{"formula": "a-InGaZnO4 (cooling rate 3 K/ps)", "case": "O atom (neighbours In at 2.02 Å (which has 5 O), In at 2.05 Å (5 O), In at 2.17 Å (5 O); 2.24 Å from the defect) at an O vacancy (charge +2; the missing O was bonded to 3 In; nearest metals In at 2.3 Å, In at 2.6 Å, In at 2.7 Å, Ga at 2.8 Å and Ga at 3.1 Å), broadening of 1 eV, energy axis shifted so the ZnO peak matches experiment", "xc": "r2SCAN with a full core hole", "remark": "such values missed their lab check; a learned potential made the glass", "O K-edge absorption onset at a cross section of 0.25 Mb [eV]": 531.17, "spectral centroid Ec of the oxygen K-edge absorption in the range 528 to 548 eV [eV]": 538.27, "photon energy of the 1st of 3 absorption maxima at the oxygen K edge [eV]": 532.8, "O K-edge NEXAFS peak energy (2nd peak out of 3) [eV]": 536.6, "energy position of peak 3 of 3 in the O K-edge absorption spectrum [eV]": 538.2}